DFT results

[harmonic transition-state theory on RPBE//rev-vdW-DF2] *Nb(CH3)2 → *Nb(CH2)(CH3) + *H on NbSi2(10-12) (Si-terminated): log10 of the reverse rate constant in s⁻¹ at 300 °C, per site at unit coverages = 1.4
[harmonic transition-state theory on rev-vdW-DF2] reaction RuCp2* + O* → Ru(cyclo[CCHCHCHCH])(Cp)* + OH* on Ru(10-15) (remark: this method missed its lab check on barriers): log10 of the reverse rate constant in s⁻¹ at 300 °C, per site at unit coverages = -1.4
[harmonic transition-state theory on rev-vdW-DF2] Si3H8* → SiH3SiH2* + SiH3* on the Si-terminated (10-11) surface of hexagonal MoSi2 (remark: this method missed its lab check on barriers; a bond is so stretched that an adsorbate may be little more than its pieces; a lower path, on which other bonds change too, may exist; further bonds break past the saddle): log10 of the reverse rate constant in s⁻¹ at 300 °C, per site at unit coverages = -7.7
[harmonic transition-state theory on r²SCAN+rVV10//rev-vdW-DF2] reaction Ni(tmeda)Cl* + Al(CH3)3Cl* → Ni(tmeda)(CH3)Cl* + Al(CH3)2Cl* on Al/Ni-terminated NiAl(110), tmeda: tetramethylethylenediamine (remark: the same calculation in rev-vdW-DF2 missed its lab check on barriers; a bond is so stretched that an adsorbate may be little more than its pieces; the barrier may be far too high, as the path may not begin at the reactant's lowest pose; only an estimate, as no saddle converged; further bonds break past the saddle): log10 of the reverse rate constant in s⁻¹ at 300 °C, per site at unit coverages = -7.5